Simulation summary

Formula & Symmetry & System & Method & Remark & Result \\
\hline
Ga4AlSb5 & I-4m2 & Ge substituting for Sb (site 1 of 3), 1 in 15 & DFT-r2SCAN & - & lattice constant a 4.320 Å; lattice constant c 30.58 Å; mean distance from the doped site to its 4 nearest neighbours 2.470 Å; change in volume per atom -1.508 % \\
TiNiGe$_{2}$(100) surface & P4/nmm & slab thickness = 11.0 Å & AM05 & - & density of states within about 0.2 eV of the Fermi level 0.742 states/eV per atom \\
Zr$_{4}$ZnIn(110) surface & C2/m & slab thickness = 14.5 Å & vdW-DF-C09 & - & density of states within about 0.2 eV of the Fermi level 0.787 states/eV per atom \\
Mg$_{4}$Te$_{3}$S & Cm & - & DFT-r2SCAN & - & hole mass (harmonic mean over directions) 0.560 m_e; shear modulus (Hill average) 14.72 GPa; Young's modulus (Hill average) 39.46 GPa; energy of mixing from MgTe and MgS in the P63mc structure 42.05 meV/atom; Poisson's ratio (Hill average) 0.340; longitudinal speed of sound in a polycrystal 4.181 km/s \\
Pd$_{5}$AuAs & P4/mmm & neutral palladium vacancy ($\mathrm{V_{Pd}}$) (11-fold site), relative to the pure elements, supercell of 28 atoms & DFT-PBEsol & - & formation energy 1.20 eV \\
CdHg$_{2}$S$_{3}$(100) surface & I$\bar{4}$m2 & slab thickness = 4.1 Å & HISS+SOC & - & ionization energy 6.50 eV \\
Sr3Al2Hf3O12 & R3 & neutral Hf-on-Al antisite (site 2 of 2), 40-atom cell, from the pure elements & r2SCAN+D3(BJ)-ATM & doubtful: it includes the strain energy of another functional's geometry & formation energy 0.59 eV \\
In$_{3}$Sn & Pm$\bar{3}$m & - & LDA (VWN) & doubtful & density of states within about 0.2 eV of the Fermi level 0.396 states/eV per atom; mean Fermi velocity 11.52 10⁵ m/s \\